{"compound": "ordered FrBr0.4I0.6", "space_group": "C2/m", "method": "PBEsol", "CBM effective mass [m_e]": 0.31}
{"compound": "Al2Se5", "space_group": "C2/m", "system": "sheet, 4 layers", "method": "r2SCAN", "CBM effective mass [m_e]": 0.26}
{"compound": "Sn2Ge3SeTe4", "space_group": "R3m", "method": "SCAN+rVV10", "CBM effective mass [m_e]": 0.31}
{"compound": "LiScAuAl", "space_group": "F-43m", "method": "LDA", "CBM effective mass [m_e]": 0.82}
{"compound": "NaN3", "space_group": "C2/m", "method": "BLYP+D3", "CBM effective mass [m_e]": 0.99}
{"compound": "Na5H4F", "space_group": "C2/m", "method": "WC", "CBM effective mass [m_e]": 0.54}
{"compound": "Zr2BrCl3I4", "space_group": "P1", "method": "rev-vdW-DF2", "CBM effective mass [m_e]": 2.57}
{"compound": "AlGeTe3", "space_group": "P-31m", "system": "freestanding sheet, 2-layer", "method": "rVV10", "remark": "doubtful", "CBM effective mass [m_e]": 0.08}